Crystal, Symmetry, System, Functional, Remark, Isotropic ¹³⁹La hyperfine coupling a [MHz], Axial ¹³⁹La hyperfine coupling b (A∥ = a + 2b) [MHz]
hexagonal La₂O₃, -, "Sn at the La position (Sn_{La}), charge -2, spin 1/2, about C1 symmetry, nucleus: La with 7 O at 2.32 to 2.81 Å, 4.03 Å from the atom with the most spin, mean of 2 alike", r²SCAN on HSE06 geometries, this charge is never the stable one; the isotropic part lacks core polarization, 19.2, 2.39
ordered Hf₀.₅Zr₀.₅O₂, "Pc, #7", "N–La defect pair (N_{O}–La_{Hf}), polar orthorhombic phase, Hf and Zr in alternate (001) planes, charge +1, spin 1/2, on the O site with 2 Hf and 2 Zr at a mean 2.19 Å, about C1 symmetry, nucleus: La with 7 O at 2.27 to 2.77 Å and 1 N at 2.64 Å, part of the defect, 2.64 Å from the atom with the most spin", DD-PBE0 on HSE06 geometries, this charge is never the stable one; the isotropic part lacks core polarization, -8.96, -2.51